We ran revTPSS on the potassium thallium indium bromide K2Tl3InBr6 (space group #5) (remark: doubtful: it includes the strain energy of another functional's geometry) and found that its formation energy referenced to the Immm phases of KTl2Br3 and KIn2Br3 is 0.126 meV atom⁻¹.
We ran vdW-DF3-opt1 on the potassium thallium indium bromide KTlInBr3 (space group #44) and found that its formation energy referenced to the Immm phases of KTl2Br3 and KIn2Br3 is 0.056 meV atom⁻¹.